We ran RPBE + transition-state theory with r²SCAN vibrations on ScSi [Cmcm] (stoichiometric crystal) (remark: the same calculation in r2SCAN missed its lab check on diffusion in compounds; a lower path may exist) and found that its activation energy for net-transport (not tracer) diffusion of Si along the b axis at 300 °C is 4.75 eV, its log10 D_Si (cm²/s) at 100 °C, ∥ b, net transport, not tracer is -63.0, its log10 D_Si (cm²/s) at 300 °C, ∥ b, net transport, not tracer is -40.6 and its log10 D_Si (cm²/s) at 400 °C, ∥ b, net transport, not tracer is -34.4.
When orthorhombic YSi (yttrium monosilicide) [Cmcm] (no deviation from stoichiometry) is calculated with r²SCAN + transition-state theory with r²SCAN vibrations (remark: this method missed its lab check on diffusion in compounds; a lower path may exist), the E$_{a}$(Si, ∥ c, 300 °C) for net transport, non-tracer is 3.02 eV, the base-10 logarithm of the net-transport diffusion coefficient of silicon along [001], as distinct from its tracer value, in cm²/s at 100 °C is -41.9, the base-10 logarithm of the net-transport diffusion coefficient of silicon along [001], as distinct from its tracer value, in cm²/s at 300 °C is -27.7, the base-10 logarithm of the net-transport diffusion coefficient of silicon along [001], as distinct from its tracer value, in cm²/s at 400 °C is -23.7, the D$_{0}$ of Si for net transport (not tracer), ∥ c is 0.08 cm²/s and the activation volume of the non-tracer, net-transport diffusivity of Si in the [001] direction is 0.92 atomic volumes.
When tetragonal Hf$_{2}$Si (dihafnium silicide) [I4/mcm] (0.2 atomic percent excess hafnium) is calculated with RPBE + transition-state theory with r²SCAN vibrations (remark: the same calculation in r2SCAN missed its lab check on diffusion in compounds; a lower path may exist), the Arrhenius activation energy of the basal-plane mass-transport diffusion coefficient of Si (not the tracer coefficient) at 300 °C is 5.44 eV, the common logarithm of the basal-plane net-transport diffusivity (not the tracer value) of silicon in cm²/s at 100 °C is -74.7, the common logarithm of the basal-plane net-transport diffusivity (not the tracer value) of silicon in cm²/s at 300 °C is -49.0 and the common logarithm of the basal-plane net-transport diffusivity (not the tracer value) of silicon in cm²/s at 400 °C is -41.9.
When tetragonal Mo$_{5}$Si$_{3}$ (pentamolybdenum trisilicide) [I4/mcm] (0.2 atomic percent excess molybdenum) is calculated with RPBE + transition-state theory with r²SCAN vibrations (remark: the same calculation in r2SCAN missed its lab check on diffusion in compounds; a lower path may exist), the Arrhenius activation energy of the basal-plane mass-transport diffusion coefficient of Si (not the tracer coefficient) at 300 °C is 4.58 eV, the common logarithm of the basal-plane net-transport diffusivity (not the tracer value) of silicon in cm²/s at 100 °C is -63.8, the common logarithm of the basal-plane net-transport diffusivity (not the tracer value) of silicon in cm²/s at 300 °C is -42.5 and the common logarithm of the basal-plane net-transport diffusivity (not the tracer value) of silicon in cm²/s at 400 °C is -36.4.
We ran PBEsol + transition-state theory with r²SCAN vibrations on TiSi [Pnma] (0.2 at.% excess Si) (remark: the same calculation in r2SCAN missed its lab check on diffusion in compounds; leaves out a mechanism that could be faster; a lower path may exist) and found that its activation energy for net-transport (not tracer) diffusion of Si along the b axis at 300 °C is 2.97 eV, its log10 D_Si (cm²/s) at 100 °C, ∥ b, net transport, not tracer is -45.8, its log10 D_Si (cm²/s) at 300 °C, ∥ b, net transport, not tracer is -31.8 and its log10 D_Si (cm²/s) at 400 °C, ∥ b, net transport, not tracer is -28.0.
When ZrSi2 [Cmcm] (stoichiometric crystal) is calculated with PBEsol + transition-state theory with r²SCAN vibrations (remark: the same calculation in r2SCAN missed its lab check on diffusion in compounds; a lower path may exist), the E$_{a}$(Si, ∥ c, 300 °C) for net transport, non-tracer is 1.62 eV, the base-10 logarithm of the net-transport diffusion coefficient of silicon along [001], as distinct from its tracer value, in cm²/s at 100 °C is -24.2, the base-10 logarithm of the net-transport diffusion coefficient of silicon along [001], as distinct from its tracer value, in cm²/s at 300 °C is -16.6 and the base-10 logarithm of the net-transport diffusion coefficient of silicon along [001], as distinct from its tracer value, in cm²/s at 400 °C is -14.4.
When orthorhombic RhSi (rhodium silicide) [Pnma] (0.2 atomic percent excess rhodium) is calculated with r²SCAN + transition-state theory with r²SCAN vibrations (remark: this method missed its lab check on diffusion in compounds; a lower path may exist), the -d ln D/d(1/k$_{BT}$) at 300 °C, D being the net-transport (not tracer) diffusivity of Si along a is 1.51 eV, the log10 of the mass-transport (non-tracer) diffusion coefficient of Si along the a axis in cm²/s at 100 °C is -26.0, the log10 of the mass-transport (non-tracer) diffusion coefficient of Si along the a axis in cm²/s at 300 °C is -18.9, the log10 of the mass-transport (non-tracer) diffusion coefficient of Si along the a axis in cm²/s at 400 °C is -16.9, the D$_{0}$ of Si along the a axis for net transport (not tracer diffusion) is 2e-06 cm²/s and the activation volume ΔV* of the net-transport diffusion coefficient of Si along a (not the tracer coefficient) is 0.63 atomic volumes.
We ran PBEsol + transition-state theory with r²SCAN vibrations on cubic Mo$_{3}$Si (trimolybdenum silicide) [Pm$\bar{3}$n] (no deviation from stoichiometry) (remark: the same calculation in r2SCAN missed its lab check on diffusion in compounds; a lower path may exist) and found that its -d ln D/d(1/k$_{BT}$) at 300 °C, D being the net-transport (not tracer) diffusivity of Si is 5.47 eV, its lg D of Si at 100 °C, mass-transport diffusivity rather than tracer diffusivity, D in cm² s⁻¹ is -73.2, its lg D of Si at 300 °C, mass-transport diffusivity rather than tracer diffusivity, D in cm² s⁻¹ is -47.4 and its lg D of Si at 400 °C, mass-transport diffusivity rather than tracer diffusivity, D in cm² s⁻¹ is -40.3.
When orthorhombic Rh$_{2}$Si [Pnma] (0.2 atomic percent excess silicon) is calculated with RPBE + transition-state theory with r²SCAN vibrations (remark: the same calculation in r2SCAN missed its lab check on diffusion in compounds; a lower path may exist), the activation energy for net-transport (not tracer) diffusion of Si along the b axis at 300 °C is 1.18 eV, the log10 D_Si (cm²/s) at 100 °C, ∥ b, net transport, not tracer is -22.6, the log10 D_Si (cm²/s) at 300 °C, ∥ b, net transport, not tracer is -17.0 and the log10 D_Si (cm²/s) at 400 °C, ∥ b, net transport, not tracer is -15.5.
We ran r²SCAN + transition-state theory with r²SCAN vibrations on HfSi [Pnma] (0.2 at.% excess Hf) (remark: this method missed its lab check on diffusion in compounds; a lower path may exist) and found that its E$_{a}$(Si, ∥ c, 300 °C) for net transport, non-tracer is 3.56 eV, its base-10 logarithm of the net-transport diffusion coefficient of silicon along [001], as distinct from its tracer value, in cm²/s at 100 °C is -51.1, its base-10 logarithm of the net-transport diffusion coefficient of silicon along [001], as distinct from its tracer value, in cm²/s at 300 °C is -34.2, its base-10 logarithm of the net-transport diffusion coefficient of silicon along [001], as distinct from its tracer value, in cm²/s at 400 °C is -29.6, its D$_{0}$ of Si for net transport (not tracer), ∥ c is 0.001 cm²/s and its activation volume of the non-tracer, net-transport diffusivity of Si in the [001] direction is 0.68 atomic volumes.
When orthorhombic NiSi (nickel monosilicide) [Pnma] (0.2 atomic percent excess nickel) is calculated with PBEsol + transition-state theory with r²SCAN vibrations (remark: the same calculation in r2SCAN missed its lab check on diffusion in compounds; a lower path may exist), the -d ln D/d(1/k$_{BT}$) at 300 °C, D being the net-transport (not tracer) diffusivity of Si along a is 2.32 eV, the log10 of the mass-transport (non-tracer) diffusion coefficient of Si along the a axis in cm²/s at 100 °C is -33.6, the log10 of the mass-transport (non-tracer) diffusion coefficient of Si along the a axis in cm²/s at 300 °C is -22.7 and the log10 of the mass-transport (non-tracer) diffusion coefficient of Si along the a axis in cm²/s at 400 °C is -19.6.
When orthorhombic LuSi (lutetium monosilicide) [Cmcm] (0.2 atomic percent excess silicon) is calculated with RPBE + transition-state theory with r²SCAN vibrations (remark: the same calculation in r2SCAN missed its lab check on diffusion in compounds; a lower path may exist), the -d ln D/d(1/k$_{BT}$) at 300 °C, D being the net-transport (not tracer) diffusivity of Si along a is 1.97 eV, the log10 of the mass-transport (non-tracer) diffusion coefficient of Si along the a axis in cm²/s at 100 °C is -32.9, the log10 of the mass-transport (non-tracer) diffusion coefficient of Si along the a axis in cm²/s at 300 °C is -23.6 and the log10 of the mass-transport (non-tracer) diffusion coefficient of Si along the a axis in cm²/s at 400 °C is -21.0.
We ran RPBE + transition-state theory with r²SCAN vibrations on orthorhombic Ni$_{2}$Si (dinickel silicide) [Pnma] (0.2 atomic percent excess silicon) (remark: the same calculation in r2SCAN missed its lab check on diffusion in compounds; a lower path may exist) and found that its activation energy for net-transport (not tracer) diffusion of Si along the b axis at 300 °C is 0.83 eV, its log10 D_Si (cm²/s) at 100 °C, ∥ b, net transport, not tracer is -19.7, its log10 D_Si (cm²/s) at 300 °C, ∥ b, net transport, not tracer is -15.3 and its log10 D_Si (cm²/s) at 400 °C, ∥ b, net transport, not tracer is -14.2.
When Ti5Si3 [P63/mcm] (0.2 at.% excess Si) is calculated with r²SCAN + transition-state theory with r²SCAN vibrations (remark: this method missed its lab check on diffusion in compounds; a lower path may exist; uses lower magnetic states in which it wasn't relaxed), the Arrhenius activation energy of the basal-plane mass-transport diffusion coefficient of Si (not the tracer coefficient) at 300 °C is 4.60 eV, the common logarithm of the basal-plane net-transport diffusivity (not the tracer value) of silicon in cm²/s at 100 °C is -62.7, the common logarithm of the basal-plane net-transport diffusivity (not the tracer value) of silicon in cm²/s at 300 °C is -41.0, the common logarithm of the basal-plane net-transport diffusivity (not the tracer value) of silicon in cm²/s at 400 °C is -35.0, the basal-plane Arrhenius prefactor of the net-transport diffusivity of Si, not tracer is 0.3 cm²/s and the activation volume of the non-tracer, net-transport diffusivity of Si within the ab plane is 0.35 atomic volumes.
When VSi2 [P6222] (stoichiometric crystal) is calculated with RPBE + transition-state theory with r²SCAN vibrations (remark: the same calculation in r2SCAN missed its lab check on diffusion in compounds; leaves out a mechanism that could be faster; a lower path may exist), the E$_{a}$(Si, ∥ c, 300 °C) for net transport, non-tracer is 2.61 eV, the base-10 logarithm of the net-transport diffusion coefficient of silicon along [001], as distinct from its tracer value, in cm²/s at 100 °C is -36.4, the base-10 logarithm of the net-transport diffusion coefficient of silicon along [001], as distinct from its tracer value, in cm²/s at 300 °C is -24.1 and the base-10 logarithm of the net-transport diffusion coefficient of silicon along [001], as distinct from its tracer value, in cm²/s at 400 °C is -20.7.
When orthorhombic ZrSi (zirconium monosilicide) [Cmcm] (no deviation from stoichiometry) is calculated with RPBE + transition-state theory with r²SCAN vibrations (remark: the same calculation in r2SCAN missed its lab check on diffusion in compounds; a lower path may exist), the E$_{a}$(Si, ∥ c, 300 °C) for net transport, non-tracer is 2.81 eV, the base-10 logarithm of the net-transport diffusion coefficient of silicon along [001], as distinct from its tracer value, in cm²/s at 100 °C is -39.9, the base-10 logarithm of the net-transport diffusion coefficient of silicon along [001], as distinct from its tracer value, in cm²/s at 300 °C is -26.6 and the base-10 logarithm of the net-transport diffusion coefficient of silicon along [001], as distinct from its tracer value, in cm²/s at 400 °C is -22.9.
When Pd2Si [P-62m] (0.2 at.% excess Si) is calculated with PBEsol + transition-state theory with r²SCAN vibrations (remark: the same calculation in r2SCAN missed its lab check on diffusion in compounds; a lower path may exist; the crystal distorts easily, so it may depend on the cell), the Arrhenius activation energy of the basal-plane mass-transport diffusion coefficient of Si (not the tracer coefficient) at 300 °C is 2.57 eV.
When orthorhombic CaSi (calcium monosilicide) [Cmcm] (no deviation from stoichiometry) is calculated with RPBE + transition-state theory with r²SCAN vibrations (remark: the same calculation in r2SCAN missed its lab check on diffusion in compounds; a lower path may exist), the -d ln D/d(1/k$_{BT}$) at 300 °C, D being the net-transport (not tracer) diffusivity of Si along a is 2.82 eV, the log10 of the mass-transport (non-tracer) diffusion coefficient of Si along the a axis in cm²/s at 100 °C is -38.4, the log10 of the mass-transport (non-tracer) diffusion coefficient of Si along the a axis in cm²/s at 300 °C is -25.1 and the log10 of the mass-transport (non-tracer) diffusion coefficient of Si along the a axis in cm²/s at 400 °C is -21.4.
We ran PBEsol + transition-state theory with r²SCAN vibrations on orthorhombic TiSi$_{2}$ (titanium disilicide) [Fddd] (Si-rich by 0.2 at.%, a < b < c) (remark: the same calculation in r2SCAN missed its lab check on diffusion in compounds; leaves out a mechanism that could be faster; a lower path may exist) and found that its -d ln D/d(1/k$_{BT}$) at 300 °C, D being the net-transport (not tracer) diffusivity of Si along a is 1.60 eV, its log10 of the mass-transport (non-tracer) diffusion coefficient of Si along the a axis in cm²/s at 100 °C is -24.9, its log10 of the mass-transport (non-tracer) diffusion coefficient of Si along the a axis in cm²/s at 300 °C is -17.3 and its log10 of the mass-transport (non-tracer) diffusion coefficient of Si along the a axis in cm²/s at 400 °C is -15.2.
When orthorhombic Ru$_{2}$Si [Pnma] (no deviation from stoichiometry) is calculated with PBEsol + transition-state theory with r²SCAN vibrations (remark: the same calculation in r2SCAN missed its lab check on diffusion in compounds; a lower path may exist), the activation energy for net-transport (not tracer) diffusion of Si along the b axis at 300 °C is 3.96 eV, the log10 D_Si (cm²/s) at 100 °C, ∥ b, net transport, not tracer is -53.6, the log10 D_Si (cm²/s) at 300 °C, ∥ b, net transport, not tracer is -35.0 and the log10 D_Si (cm²/s) at 400 °C, ∥ b, net transport, not tracer is -29.8.
We ran RPBE + transition-state theory with r²SCAN vibrations on tetragonal Zr$_{2}$Si (dizirconium silicide) [I4/mcm] (0.2 atomic percent excess zirconium) (remark: the same calculation in r2SCAN missed its lab check on diffusion in compounds; a lower path may exist) and found that its Arrhenius activation energy of the basal-plane mass-transport diffusion coefficient of Si (not the tracer coefficient) at 300 °C is 4.84 eV, its common logarithm of the basal-plane net-transport diffusivity (not the tracer value) of silicon in cm²/s at 100 °C is -68.1, its common logarithm of the basal-plane net-transport diffusivity (not the tracer value) of silicon in cm²/s at 300 °C is -45.1 and its common logarithm of the basal-plane net-transport diffusivity (not the tracer value) of silicon in cm²/s at 400 °C is -38.8.
When hexagonal NbSi$_{2}$ (niobium disilicide) [P6$_{2}$22] (0.2 atomic percent excess silicon) is calculated with RPBE + transition-state theory with r²SCAN vibrations (remark: the same calculation in r2SCAN missed its lab check on diffusion in compounds; a lower path may exist), the E$_{a}$(Si, ∥ c, 300 °C) for net transport, non-tracer is 2.68 eV, the base-10 logarithm of the net-transport diffusion coefficient of silicon along [001], as distinct from its tracer value, in cm²/s at 100 °C is -37.8, the base-10 logarithm of the net-transport diffusion coefficient of silicon along [001], as distinct from its tracer value, in cm²/s at 300 °C is -25.1 and the base-10 logarithm of the net-transport diffusion coefficient of silicon along [001], as distinct from its tracer value, in cm²/s at 400 °C is -21.6.
We ran r²SCAN + transition-state theory with r²SCAN vibrations on cubic RuSi (ruthenium monosilicide) [Pm$\bar{3}$m] (0.2 atomic percent excess ruthenium) (remark: this method missed its lab check on diffusion in compounds; a lower path may exist) and found that its -d ln D/d(1/k$_{BT}$) at 300 °C, D being the net-transport (not tracer) diffusivity of Si is 1.95 eV, its lg D of Si at 100 °C, mass-transport diffusivity rather than tracer diffusivity, D in cm² s⁻¹ is -29.7, its lg D of Si at 300 °C, mass-transport diffusivity rather than tracer diffusivity, D in cm² s⁻¹ is -20.5, its lg D of Si at 400 °C, mass-transport diffusivity rather than tracer diffusivity, D in cm² s⁻¹ is -17.9, its diffusion prefactor D$_{0}$ for net transport of silicon, not tracer is 0.0004 cm²/s and its diffusion activation volume of Si, net mass transport rather than tracer is 0.56 atomic volumes.
We ran PBEsol + transition-state theory with r²SCAN vibrations on orthorhombic HfSi$_{2}$ (hafnium disilicide) [Cmcm] (no deviation from stoichiometry) (remark: the same calculation in r2SCAN missed its lab check on diffusion in compounds; a lower path may exist) and found that its activation energy for net-transport (not tracer) diffusion of Si along the b axis at 300 °C is 2.59 eV, its log10 D_Si (cm²/s) at 100 °C, ∥ b, net transport, not tracer is -36.1, its log10 D_Si (cm²/s) at 300 °C, ∥ b, net transport, not tracer is -23.9 and its log10 D_Si (cm²/s) at 400 °C, ∥ b, net transport, not tracer is -20.5.